DFT results

crystal	space group	system	theory	remark	result
unsupported 16-cation-layer HfO$_2$ (-101) slab cleaved from the monoclinic P21/c phase	-	unpassivated	r2SCAN+rVV10	this method missed its lab check	Δd_7,8/d$_{bulk}$ (cation layers counted from the surface, average of both surfaces) -0.1 %; Δd_8,9/d$_{bulk}$ (cation layers counted from the surface, average of both surfaces) 0.0 %
the gas-phase reaction Hf(CH3O)3Cp + Si(OH)(NH2)3 → Hf(OSi(NH2)3)(CH3O)3 + CpH	-	second reactant: a molecular model of a silanol on nitride; surface modeled: silicon nitride	ωB97X-D3(BJ)	the new group bends back onto the metal, which a surface may not allow	ΔS of reaction at 1 bar and 298 K -15.7 J/(mol K); zero-point vibrational energy contribution to the heat of reaction -0.8 kJ mol⁻¹
a-InGaZnO (In:Ga:Zn = 1:2:1)	-	In atom (bonded to 6 O; 3.54 Å from the defect) at an O vacancy (charge +2; the missing O was bonded to 1 In and 2 Ga; nearest metals Ga at 2.1 Å, In at 2.4 Å, Ga at 2.5 Å, Ga at 3.2 Å and Ga at 3.4 Å)	r²SCAN	not checked against measurements; a learned potential made the glass; without the cell's charged background, about 0.2 eV higher per unit of positive charge; with the core hole its sign may differ	In 1s BE shift (initial state only) vs. mean In BE of the defect-free film 0.27 eV; In 1s BE shift (initial state only, same atom, defective minus pristine) 0.28 eV
rutile GeO2	P42/mnm	N on O's site, charge +2, spin 1/2, about C1 symmetry, nucleus: Ge with 5 O at 1.76 to 2.18 Å and 1 N at 1.86 Å, 1.86 Å from the atom with the most spin	HSE06	this charge is never the stable one; the isotropic part lacks core polarization	⁷³Ge isotropic HF parameter a 15.2 MHz; ⁷³Ge axial hyperfine parameter b (defined by A∥ = a + 2b) 0.15 MHz